Calculations on Mg2Zn2SSeTe2 in P-4, No. 81 with DFT (PBEsol) yield a hole mass (harmonic mean over directions) of 0.427 m_e.

Calculations on InGa2Al3Sb2P4 in P1, No. 1 with mBJ yield a hole mass (harmonic mean over directions) of 0.388 m_e.

With DFT (PBEsol), we obtain for CuAsO2 in C2, No. 5 (remark: doubtful: two programs disagree under PBEsol) a hole mass (harmonic mean over directions) of 0.875 m_e.

With r2SCAN+SOC, we obtain for FrLuS2 (francium lutetium sulfide) in P6_3/mmc, No. 194 a hole mass (harmonic mean over directions) of 0.599 m_e.

Calculations on HfZr3S8 in Cm with rev-vdW-DF2 yield a hole mass (harmonic mean over directions) of 0.765 m_e and an energy of mixing from ZrS2 and HfS2 in the P63mc structure of 0.571 meV/atom.

Calculations on Ga2SeS in R3m, No. 160 with rev-vdW-DF2 yield a hole mass (harmonic mean over directions) of 0.298 m_e.

With GAM, we obtain for Ba4SnGeO8 in Pm, No. 6 (remark: doubtful) a hole mass (harmonic mean over directions) of 1.576 m_e.

Calculations on ZnIn2S4 (zinc indium sulfide) in P-42m, No. 111 with DFT (PBEsol) yield a hole mass (harmonic mean over directions) of 0.411 m_e, a shear modulus (Hill average) of 22.65 GPa, a Young's modulus (Hill average) of 57.74 GPa, an elastic constant C11 of 60.67 GPa, an elastic constant C12 of 33.87 GPa and an elastic constant C13 of 34.32 GPa.

Calculations on a sheet of SnS2 in R-3m (3 layers) with PBEsol+D3(BJ) yield a hole mass (harmonic mean over directions) of 0.537 m_e.

Calculations on In4SiCS2 in I-42m, No. 121 with PBEsol+D3 yield a hole mass (harmonic mean over directions) of 0.574 m_e, a shear modulus (Hill average) of 29.53 GPa, a Young's modulus (Hill average) of 77.85 GPa, a highest zone-centre vibration of the computed cell of 589.0 cm⁻¹, a Poisson's ratio (Hill average) of 0.318 and a longitudinal speed of sound in a polycrystal of 4.656 km/s.

With WC, we obtain for IrSbP in P2_1/c, No. 14 (remark: doubtful) a hole mass (harmonic mean over directions) of 0.295 m_e.

Calculations on H6SeSBr2 in R3m, No. 160 with DFT (LDA) (remark: doubtful: it relaxed to a cell whose proportions differ from the given one's by over 8%) yield a hole mass (harmonic mean over directions) of 0.643 m_e, a shear modulus (Hill average) of 10.04 GPa, a Young's modulus (Hill average) of 26.10 GPa, an elastic constant C11 of 52.67 GPa, an elastic constant C12 of 16.99 GPa and an elastic constant C13 of 15.99 GPa.

Calculations on a sheet of Bi4Sb2Se4Te5 in Cm (2 layers) with r2SCAN+D3(BJ) yield a hole mass (harmonic mean over directions) of 1.434 m_e.

With BLYP, we obtain for Hf4Pt2NiPdGe4 in Cm, No. 8 a hole mass (harmonic mean over directions) of 0.442 m_e.

Calculations on BiSeBr in P3m1, No. 156 with DFT (LDA) yield a hole mass (harmonic mean over directions) of 0.700 m_e.

Calculations on a nanosheet of CoAsO4 in C2/m, No. 12 (2-layer) with r2SCAN+D3(BJ) (remark: doubtful) yield a hole mass (harmonic mean over directions) of 4.468 m_e.

Calculations on SrLaCuTe3 (strontium lanthanum copper telluride) in P2_1/m, No. 11 with DFT (r2SCAN) (remark: doubtful) yield a hole mass (harmonic mean over directions) of 0.752 m_e.

With optB88-vdW, we obtain for AgAu3Hg2O8 (silver gold mercury oxide) in P-1, No. 2 (remark: doubtful) a hole mass (harmonic mean over directions) of 3.746 m_e.

Calculations on BaCaAl4O8 (barium calcium aluminum oxide) in Pm, No. 6 with LMBJ yield a hole mass (harmonic mean over directions) of 2.768 m_e.

Calculations on CaY2Se4 (calcium yttrium selenide) in Imma, No. 74 with DFT (PBEsol) yield a hole mass (harmonic mean over directions) of 0.579 m_e, a shear modulus (Hill average) of 30.52 GPa, a Young's modulus (Hill average) of 74.90 GPa, a Poisson's ratio (Hill average) of 0.227 and a longitudinal speed of sound in a polycrystal of 4.314 km/s.

Calculations on Al2Ge2O7 in Fd-3m, No. 227 with DFT (PBEsol) (remark: doubtful) yield a hole mass (harmonic mean over directions) of 0.897 m_e.

With rVV10, we obtain for a nanosheet of Re2SSeTe2 in P-1, No. 2 (2-layer) a hole mass (harmonic mean over directions) of 1.593 m_e.

Calculations on MgIn2SiO6 in I4/m with rMS-RPBEl (remark: doubtful) yield a hole mass (harmonic mean over directions) of 2.337 m_e.

Calculations on Cs2KCrBr6 (cesium potassium chromium bromide) in Fm-3m, No. 225 with DFT (r2SCAN) (remark: doubtful) yield a hole mass (harmonic mean over directions) of 1.681 m_e.